Simulation summary

formula  space group  functional  result
monoclinic Sb3AsO6  P21  r2SCAN+rVV10 with the gap of HSE06, with independent particles  193 nm k value of the film 1.27; film n at 193 nm 2.26
trigonal neodymium cadmium sulfide (Nd4Cd15S21)  P31m  r2SCAN with the gap of HSE06, with independent particles  193 nm k value of the film 1.29; film n at 193 nm 2.37
orthorhombic barium rhenium oxide (BaRe2O6)  Pbam  r2SCAN, with independent particles  193 nm k value of the film 0.46; film n at 193 nm 1.70; thickness for OD 3 at 193 nm 230 nm
orthorhombic Y-Mg-Ag compound Y4Mg3Ag10  Cmce  r2SCAN, with independent particles  193 nm k value of the film 1.66; film n at 193 nm 1.05